Simulation summary

At the r²SCAN level, monoclinic Au7Sn3 [C2/m, no. 12] shows an average atomic basin volume of gold from Bader analysis of 21.1 Å^3 and an average atomic basin volume of tin from Bader analysis of 18.9 Å^3. According to r²SCAN, SrHgTi2O6 [C2/c] has an average atomic basin volume of strontium from Bader analysis of 17.4 Å^3, an average atomic basin volume of mercury from Bader analysis of 22.4 Å^3, an average atomic basin volume of titanium from Bader analysis of 7.9 Å^3 and an average atomic basin volume of oxygen from Bader analysis of 16.2 Å^3.